Q: What does DD-PBE0 on HSE06 geometries give for the (Ti_Al + Zr_Al) complex in AlN (aluminum nitride) (charge +1, spin 1/2, about Cs symmetry, nucleus: Al with 4 N at 1.87 to 1.90 Å, 3.16 Å from the atom with the most spin, mean of 2 alike) (remark: the isotropic part lacks core polarization)?
A: The isotropic ²⁷Al hyperfine coupling a is 9.70 MHz and the axial ²⁷Al hyperfine coupling b (A∥ = a + 2b) is 0.87 MHz.

Task: estimate the HSE06 result for the (Zn_Al + Zr_Al) complex in alpha-alumina (charge -1, spin 1/2, about C1 symmetry, nucleus: Al with 6 O at 1.78 to 2.01 Å, 3.64 Å from the atom with the most spin) (remark: the isotropic part lacks core polarization).
Answer: isotropic ²⁷Al hyperfine coupling a 25.3 MHz and axial ²⁷Al hyperfine coupling b (A∥ = a + 2b) 1.21 MHz